Simulation summary

We ran MS-B86bl on TaCuGeSi (space group P4/nmm) and found that its volume is 14.4 Å³/atom.